Computed values

Compound, Space group, System, Theory, Remark, Result
tetragonal TaTiNi2Ge4, #99, at 10 GPa, PBEsol+SOC, -, density of states N(E) averaged over approximately E_F ± 0.2 eV 0.734 states/eV per atom; maximum local spin moment 0.150 μ_B; largest magnitude of the atomic orbital moment μ_L 0.016 μ_B
tetragonal YCuInGa4, #123, -, HSE06, "doubtful: differences from other cells or methods may come from unequal k-meshes, smearings or other settings", density of states N(E) averaged over approximately E_F ± 0.2 eV 0.325 states/eV per atom
Ca2Mg3Pd, R-3m, -, HSE12s, doubtful, density of states N(E) averaged over approximately E_F ± 0.2 eV 0.391 states/eV per atom
monoclinic NbRh, #11, -, r2SCAN+SOC, -, density of states N(E) averaged over approximately E_F ± 0.2 eV 0.692 states/eV per atom; average Fermi velocity 4.766 10⁵ m/s